Sr₂HfNbSe₆ (P4/mmm) was studied in revTPSS, where its heat of formation equals -1.3 eV atom⁻¹. Ti₄CrMoNi₂ (P4/mmm) was studied in SevenNet-l3i5 (machine-learned potential), where its bulk modulus B0 equals 168 GPa.